With HSE06 on r2SCAN geometries, we obtain for an In atom (bonded to 5 O; 2.70 Å from the defect) at interstitial H (charge -1; as a hydroxyl; nearest metals Zn at 2.4 Å, Zn at 2.5 Å, Zn at 2.5 Å, Zn at 2.6 Å and Zn at 2.7 Å) in a-InZnO (In:Zn = 1:5) (remark: such values missed their lab check, which had only other elements; a learned potential made the glass; metals trap two of the electrons, and in HSE06 such forms are almost never as stable as charge +1; includes a lasting rearrangement of the glass) a ¹¹⁵In quadrupolar coupling constant C_Q of -381 MHz.

With RPBE ΔSCF on r2SCAN+rVV10 geometries, we obtain for a C atom (bonded to 2 H and C, and to Cu of the surface; one of 2 alike) of intact adsorbed C2H4 on pristine Cu(111) (coverage 1.14 per nm²) a C 1s binding energy (referenced to the Fermi level, calibrated to one measured line) of 283.99 eV.